DFT results

formula  symmetry  system  theory  calculated band gap [eV]
Nb₂ZrCN₂(10-10) surface  P-3m1  8.2 Å film  HSE06  0.00
La₃Te₂S(11-20) surface  P-3m1  8.6 Å film  r2SCAN+SOC  0.00
NiFe₃(0001) surface  R-3m  4.8 Å film  HSE06  0.00
Ga₂In₂IrSr(0 0 1) surface  Pmma  21.8 Å film  PBEsol  0.00